Simulation summary

When CuCa$_2$LiO$_4$ (space group P4/mmm, no. 123) is calculated with RPA@r2SCAN, the formation energy is -2.21 eV per atom.
When Al$_2$InNAs$_2$ (space group P3m1, no. 156) is calculated with PET-MAD-S 1.6 (machine-learned potential), the formation energy is -0.46 eV per atom.
When SrCaAg2AsP (space group P-3m1) (2 + 2 superlattice) is calculated with r2SCAN meta-GGA, the hole mass (harmonic mean over directions) is 0.066 m_e, the shear modulus (Hill average) is 36.27 GPa, the Young's modulus (Hill average) is 90.90 GPa, the elastic constant C11 is 142.5 GPa, the elastic constant C12 is 57.21 GPa and the elastic constant C13 is 28.08 GPa.
When Zr8FeNiCo2 (space group P4212) (2 + 2 superlattice) is calculated with r2SCAN meta-GGA, the density of states within about 0.4 eV of the Fermi level is 1.037 states/eV per atom.
When Mg$_4$S$_2$SeTe (space group P$\bar{4}$m2, no. 115) is calculated with PET-OMat-S (machine-learned potential), the formation energy is -1.21 eV per atom.
We ran r2SCAN meta-GGA on BiZnBaH (space group P3m1, no. 156) and found that its calculated band gap is 0.69 eV.
We ran PET-OMat-S (machine-learned potential) on PbPt$_4$Y$_2$Ge (space group P$\bar{3}$m1, no. 164) (1:1 superlattice) and found that its bulk modulus is 117 GPa.
When NbSeSH (space group P3m1) (3 + 3 superlattice) is calculated with rVV10, the formation energy is -0.82 eV per atom.
When Mo$_2$TiTaNb$_3$ (space group R3m, no. 160) (1:1 superlattice) is calculated with HSE06 hybrid DFT, the calculated band gap is 0.00 eV.
We ran HISS on nickel digermanide (space group Fm$\bar{3}$m, no. 225) and found that its density of states within about 0.4 eV of the Fermi level is 0.269 states/eV per atom, its shear modulus (Hill average) is 38.94 GPa, its Young's modulus (Hill average) is 106.1 GPa, its elastic constant C11 is 173.2 GPa, its elastic constant C12 is 106.3 GPa and its elastic constant C44 is 43.12 GPa.
We ran r2SCAN meta-GGA on TaVMo2Mn2Ge2 (space group P-4m2) (1 + 1 superlattice) (remark: doubtful: it includes the strain energy of another functional's geometry) and found that its formation energy is -0.05 eV per atom.
We ran GGA-PBEsol on GaFe$_2$ (space group P$\bar{3}$m1, no. 164) and found that its volume is 11.9 Å³ per atom.